Calculated properties

Mo4S2Te5Se (Pm, No. 6) by PET-OMat-S (machine-learned potential) (remark: doubtful: it includes the strain energy of another functional's geometry) → formation enthalpy -0.46 eV atom⁻¹
GaAlHg4Cu10 (Cmmm, No. 65) by HSE06 → calculated band-gap energy 0.00 eV
VTi3C2P2 (P3m1, No. 156) by PET-MAD-S 1.6 (machine-learned potential) → lowest zone-center optical phonon frequency (negative if imaginary) 162.4 1/cm
IrAsTe (P2_1/c, No. 14), (110) face, film 13.1 angstroms in thickness by r2SCAN → surface formation energy 1.48 J/m²
PdCa2 (P-62m, No. 189) by LDA (remark: doubtful: it includes the strain energy of another functional's geometry) → formation enthalpy -0.53 eV atom⁻¹
K2CsBr3 (Immm, No. 71), (010) face, film 6.9 angstroms in thickness by PBEsol+D3(BJ) → electron affinity χ 1.52 eV
Ga5InN5Sb (P3m1, No. 156), As_{N} center (site 3 of 5), substituted fraction x = 1/15 by SOGGA → electronic DOS in a window of about ±0.4 eV centered on the Fermi energy 0.127 states/eV per atom
Al2In4B2SbAs7 (Cm, No. 8) by PBEsol → ΔH_mix relative to In2AlBAs4 (Amm2) and In2AlBSb4 (Amm2) 14.86 meV per atom
VNaF4 (P2_1/c, No. 14), (001) face, film 11.0 angstroms in thickness by HSE06 → electron affinity χ 3.43 eV
CoCr2 (I4/mmm, No. 139) by HISS → electronic DOS in a window of about ±0.4 eV centered on the Fermi energy 0.391 states/eV per atom
GaInLaCa (F-43m, No. 216), (110) face, film 8.0 angstroms in thickness by r2SCAN (remark: doubtful: the cell's symmetry or starting geometry may have kept it from a lower structure) → electron work function 3.46 eV
ZnRhIrTa (I-4m2, No. 119), neutral Ta_{Zn} center, 32 atoms per supercell by HSE06 → electronic DOS in a window of about ±0.4 eV centered on the Fermi energy 0.310 states/eV per atom